Simulation summary

compound & space group & system & functional & remark & result \\
\hline
monoclinic HfO$_2$ & P2$_1$/c, No. 14 & O interstitial, charge 0, on the O site with 3 Hf at 2.04 to 2.14 Å, atom: O with 1 O at 1.49 Å and 3 Hf at 2.18 to 2.46 Å, part of the defect & HSE06 ΔSCF on r2SCAN geometries & such values missed their lab check & O 1s core-level binding energy shift relative to the average over O sites in the perfect crystal 2.29 eV \\
a-InGaZnO$_4$ at a low density of 5.24 g/cm³ & - & O atom (bonded to 1 In, 1 Ga and 1 Zn at 1.83 to 2.05 Å) (the lower in coupling of 2 such), no defects, quench #7 & HSE06 on r2SCAN geometries & such values missed their lab check; a learned potential made the glass & ¹⁷O quadrupolar coupling constant C_Q -5.62 MHz \\
monoclinic HfO2(010) between W(110) electrodes & - & O atom (bonded to 3 Hf at 2.04 to 2.33 Å and 1 W at 2.06 Å; 2.1 Å into the monoclinic HfO2(010) from the electrode's outer plane) in a stack & LAK ΔSCF on r2SCAN geometries & atoms' shifts narrowly missed their lab check; one small model of the interface; the shift's zero is unsure by a few tenths of an eV & O 1s core-level shift with respect to the mean binding energy 3–5.5 Å from the metal in m-HfO$_2$(010) -0.29 eV \\
gaseous ZnH(NEtMe)⁺ & - & doublet, cation of: (ethylmethylamido)hydridozinc & ωB97X-D3(BJ) & - & net Hirshfeld charge on the Zn atom 0.59 e; Hirshfeld partial charge on the terminal hydrogen bound to the central zinc -0.09 e; Hirshfeld fragment charge q(NEtMe) 0.50 e; Hirshfeld atomic spin population of zinc 0.04; Hirshfeld spin on the terminal H bound directly to the central Zn -0.01; NEtMe spin population (Hirshfeld) 0.96 \\
polar o-Hf$_{0.5}$Zr$_{0.5}$O$_2$ with 6.25% of the cations replaced by Al and 1.56% of the O sites left vacant as compensation & - & (001)-oriented film, ε = 0% (biaxial), one Hf$_{15}$Zr$_{15}$Al$_2$O$_{63}$ special quasirandom structure, monodomain, x1 along the long cell axis, x3 along P referenced to fluorite & r2SCAN+rVV10 & - & electronic (clamped-ion) part of the piezoelectric coefficient e33 0.56 C m⁻²; internal-strain contribution to the piezoelectric constant e33 -1.93 C m⁻²; elastic constant C33 without internal-strain relaxation 448 GPa \\
amorphous 4:1:1 indium-gallium-zinc oxide & - & O atom (bonded to 3 In and 1 Zn; 2.72 Å from the defect) at interstitial H (charge +1; as a hydroxyl; nearest metals In at 2.7 Å, Ga at 2.7 Å, In at 2.7 Å, In at 2.8 Å and In at 2.9 Å) & r2SCAN & not checked against measurements; a learned potential made the glass; without the cell's charged background, about 0.2 eV higher per unit of positive charge; with the core hole its sign may differ & initial-state oxygen 1s core-electron binding energy minus its mean value in the film without defects 0.20 eV; initial-state chemical shift of the O 1s XPS binding energy from the same atom's defect-free value 0.08 eV \\
amorphous GaZnO_x (Ga/Zn = 1/5) & - & Zn atom (bonded to 4 O at 1.91 to 2.05 Å) (the lower in coupling of 2 such), no defects, quench #2 & r2SCAN & such values missed their lab check; a learned potential made the glass & C_Q (e²qQ/h) of ⁶⁷Zn -18.5 MHz; EFG asymmetry parameter η 0.72 \\
Mo & Im$\bar{3}$m, No. 229 & P solute substituting for Mo at the 71° mixed dislocation with Burgers vector 1/2⟨111⟩, 1/2⟨111⟩(110) slip system, dislocation line along ⟨111⟩, one defect every 8.1 Å along the dislocation & PBEsol & - & nearest-neighbor distance of P in the bulk 2.69 Å; Löwdin charge of P in the bulk -0.19 e \\